{"formula": "Ti2MnRh2CuGa2", "sg": "P-4m2", "xc": "HSE06", "DOS near EF (about ±0.4 eV) [states/eV per atom]": 0.252}
{"formula": "Zr2Ir3Ni3", "sg": "Pmmm", "xc": "PBEsol", "DOS near EF (about ±0.4 eV) [states/eV per atom]": 0.790, "isotropic shear modulus μ (Hill approximation) [GPa]": 117.4, "VRH Young's modulus [GPa]": 302.8, "Voigt-Reuss-Hill Poisson ratio ν_VRH": 0.290}